- hydroxylated monoclinic ZrO2(-111), with 4.5 bridging OH per nm², reaction O-H* + WF6 → O-WF5* + HF (first ligand exchange), 1.33 nm² cell: HSE06-D3(BJ)//r2SCAN+rVV10 (remark: not checked against measurements; other bonds change too) net energy change from isolated reactants to isolated products -2.72 eV, ΔE_rxn from separated reactants to products still adsorbed on the surface -3.28 eV, desorption energy of the gaseous byproduct 0.56 eV
- gas-phase dissociative ionization e⁻ + Ru(EtCp)(CO)2 → Ru(CO)2 + EtCp⁺ + 2 e⁻: B2GP-PLYP-D3(BJ)//ωB97X-D3(BJ) (remark: not checked against measurements; a ground state's spin is unsure) 0 K thermochemical threshold energy 12.02 eV